Calculated properties

| compound | space group | case | theory | remark | result |
|---|---|---|---|---|---|
| NbS$_2$Se$_2$W | Cm, #8 | sheet, 2-layer-thick film | PBE+D3(BJ) | - | mean distance to the nearest neighbour 2.462 Å; height between the outermost atoms 9.342 Å; mean spacing of the layers 6.054 Å |
| F$_2$N$_2$SiZr | - | (010) film, roughly 7 angstroms thick, using the ordered phase's crystallographic axes, outermost fluorine atoms replaced by chlorine | GGA-PBEsol | - | mean distance to the nearest neighbour 1.797 Å; height between the outermost atoms 8.370 Å; distance from a replaced site to the nearest atom of the rest of the film 2.231 Å |
| InN$_4$Sc$_2$Y(100) slab | I$\bar{4}$m2, #119 | d$_{slab}$ = 4.6 Å | GGA-PBEsol | - | mean distance to the nearest neighbour 2.166 Å; distance between the film's outermost nuclei 2.683 Å; shortest distance between two atoms 2.085 Å |
| β-NaFeO2-type magnesium silicon nitride(010) slab | - | d$_{slab}$ = 9.7 Å | GGA-PBE | - | mean distance to the nearest neighbour 1.799 Å; distance between the film's outermost nuclei 8.492 Å; shortest distance between two atoms 1.647 Å |
| tetrataenite (FeNi) | - | (110) face, d$_{slab}$ = 8.7 Å | GGA-PBEsol | - | mean distance to the nearest neighbour 2.439 Å; distance between the film's outermost nuclei 6.966 Å; shortest distance between two atoms 2.422 Å |
| Pb$_2$SeTe(001) slab | P$\bar{1}$, #2 | d$_{slab}$ = 7.3 Å | r²SCAN | - | mean distance to the nearest neighbour 2.964 Å; distance between the film's outermost nuclei 6.277 Å; shortest distance between two atoms 2.912 Å |
| HfNi4As2 | - | (001) film, about 8 Å thick (on the ordered crystal's own axes), with Fe for the outermost Ni | GGA-PBE | - | mean distance to the nearest neighbour 2.447 Å; height between the outermost atoms 6.206 Å; distance from a replaced site to the nearest atom of the rest of the film 2.423 Å |
| Cd$_3$Sc | - | (0001) film, t ≈ 10 Å, outermost Cd atoms replaced with Zn | GGA-PBEsol | - | mean distance to the nearest neighbour 2.810 Å; height between the outermost atoms 7.013 Å; distance from a replaced site to the nearest atom of the rest of the film 2.881 Å |
| Cd5S2Se2Te | Imm2 | (100) surface, 6.4 Å film | GGA-PBEsol | - | mean distance to the nearest neighbour 2.546 Å; distance between the film's outermost nuclei 5.046 Å; shortest distance between two atoms 2.463 Å |
| InTe (indium(II) telluride) | P$\bar{6}$m2, #187 | sheet, 1-layer | PBE+D3(BJ) | - | mean distance to the nearest neighbour 2.823 Å; height between the outermost atoms 5.608 Å; lattice constant a 4.308 Å |
| CuO$_2$Sn | P4mm, #99 | sheet, 4-layer-thick film | rev-vdW-DF2 | - | mean distance to the nearest neighbour 2.024 Å; height between the outermost atoms 14.76 Å; mean spacing of the layers 4.403 Å |
| MoPt2-type VPt2 | Immm | (010) surface, 5.7 Å film | GGA-PBE | - | mean distance to the nearest neighbour 2.667 Å; distance between the film's outermost nuclei 3.777 Å; shortest distance between two atoms 2.612 Å |
| BInP$_2$(11$\bar{2}$0) slab | R3m, #160 | d$_{slab}$ = 7.4 Å | GGA-PBE | - | mean distance to the nearest neighbour 2.096 Å; distance between the film's outermost nuclei 6.594 Å; shortest distance between two atoms 1.925 Å |
| MoNi | P4/mmm | (110) surface, 7.4 Å film | GGA-PBEsol | - | mean distance to the nearest neighbour 2.496 Å; distance between the film's outermost nuclei 5.445 Å; shortest distance between two atoms 2.474 Å |
| GaPd$_2$Sb(100) slab | Pmn2$_1$, #31 | d$_{slab}$ = 7.4 Å | GGA-PBEsol | - | mean distance to the nearest neighbour 2.517 Å; distance between the film's outermost nuclei 6.114 Å; shortest distance between two atoms 2.464 Å |
| PbSO3 | P21/m | (010) surface, 5.3 Å film | GGA-PBEsol | - | mean distance to the nearest neighbour 1.705 Å; distance between the film's outermost nuclei 4.793 Å; shortest distance between two atoms 1.487 Å |
| hexagonal vanadium disilicide(0001) slab | - | d$_{slab}$ = 6.3 Å | GGA-PBEsol | - | mean distance to the nearest neighbour 2.474 Å; distance between the film's outermost nuclei 4.330 Å; shortest distance between two atoms 2.425 Å |
| pyrite-type nickel diphosphide(001) slab | - | d$_{slab}$ = 8.1 Å | GGA-PBEsol | - | mean distance to the nearest neighbour 2.165 Å; distance between the film's outermost nuclei 6.090 Å; shortest distance between two atoms 2.133 Å |
| KSbSe$_2$(001) slab | P2/c, #13 | d$_{slab}$ = 6.3 Å | GGA-PBE | - | mean distance to the nearest neighbour 2.743 Å; distance between the film's outermost nuclei 3.481 Å; shortest distance between two atoms 2.499 Å |
| Si$_4$TaW | - | (010) film, ~8 Å thick ({001} of the parent tetragonal lattice), outermost Si replaced by Ge | GGA-PBEsol | - | mean distance to the nearest neighbour 2.583 Å; height between the outermost atoms 6.690 Å; distance from a replaced site to the nearest atom of the rest of the film 2.617 Å |
| NbSi$_6$Ta$_2$ | - | (001) film, ~13 Å slab cut parallel to {0001} of the hexagonal parent structure, with Hf occupying the outermost Ta sites | GGA-PBEsol | - | mean distance to the nearest neighbour 2.584 Å; height between the outermost atoms 11.21 Å; distance from a replaced site to the nearest atom of the rest of the film 2.675 Å |
| Sb$_4$SeTe$_5$(010) slab | C2/m, #12 | d$_{slab}$ = 4.2 Å | GGA-PBEsol | - | mean distance to the nearest neighbour 2.720 Å; distance between the film's outermost nuclei 3.870 Å; shortest distance between two atoms 2.615 Å |
| ilmenite-type MnNiO$_3$(0001) slab | - | d$_{slab}$ = 9.1 Å | GGA-PBE | not the ground state; doubtful | mean distance to the nearest neighbour 1.898 Å; distance between the film's outermost nuclei 7.532 Å; shortest distance between two atoms 1.842 Å |
| HfS$_3$SeZr | Cm, #8 | sheet, 1-layer | PBE+D3(BJ) | - | mean distance to the nearest neighbour 2.567 Å; height between the outermost atoms 3.083 Å; lattice constant a 3.661 Å; lattice constant b 6.328 Å |